{"compound": "RhAsP", "space_group": "P21", "system": "(001) surface, 13.7 Å film", "method": "DFT-PBEsol", "surface energy γ [J/m²]": 1.27}
{"compound": "MoNi2Al intermetallic", "space_group": "#123", "system": "(110)-oriented surface, film 5.7 angstroms in thickness", "method": "DFT-PBEsol", "surface energy γ [J/m²]": 2.43}
{"compound": "Y3PtGa3Sn2", "space_group": "P-62m", "system": "(10-10) surface, 6.3 Å film", "method": "MACE-MPA-0 (machine-learned potential)", "surface energy γ [J/m²]": 0.87}
{"compound": "LaYBi", "space_group": "P4/nmm", "system": "(100) surface, 6.9 Å film", "method": "PET-MAD-S 1.6 (machine-learned potential)", "surface energy γ [J/m²]": 0.97}
{"compound": "ZrMnPt2 intermetallic", "space_group": "#139", "system": "(100)-oriented surface, film 8.0 angstroms in thickness", "method": "DFT (LDA)", "remark": "doubtful: it includes the strain energy of another functional's geometry", "surface energy γ [J/m²]": 2.55}
{"compound": "TaW intermetallic", "space_group": "#2", "system": "(001)-oriented surface, film 9.1 angstroms in thickness", "method": "DFT-PBEsol", "surface energy γ [J/m²]": 2.92}
{"compound": "scandium indium nitride Sc2InN3", "space_group": "#129", "system": "(100)-oriented surface, film 6.4 angstroms in thickness", "method": "SevenNet-0 (machine-learned potential)", "surface energy γ [J/m²]": 1.81}
{"compound": "titanium cobalt phosphide TiCoP", "space_group": "#62", "system": "(010)-oriented surface, film 5.3 angstroms in thickness", "method": "MS1", "remark": "doubtful: it includes the strain energy of another functional's geometry", "surface energy γ [J/m²]": 2.75}
{"compound": "Ni2ZnAl2 intermetallic", "space_group": "#164", "system": "(0001)-oriented surface, film 14.6 angstroms in thickness", "method": "MS-PBEl", "remark": "doubtful: it includes the strain energy of another functional's geometry", "surface energy γ [J/m²]": 1.73}
{"compound": "La8AgCu2 intermetallic", "space_group": "#12", "system": "(110)-oriented surface, film 14.9 angstroms in thickness", "method": "DFT-r2SCAN", "surface energy γ [J/m²]": 0.89}
{"compound": "lanthanum gold oxide LaAuO", "space_group": "#166", "system": "(11-20)-oriented surface, film 10.1 angstroms in thickness", "method": "SCAN+rVV10", "remark": "doubtful: it includes the strain energy of another functional's geometry", "surface energy γ [J/m²]": 0.90}
{"compound": "YTiIr2Al intermetallic", "space_group": "#119", "system": "(100)-oriented surface, film 8.0 angstroms in thickness", "method": "SOGGA", "surface energy γ [J/m²]": 1.90}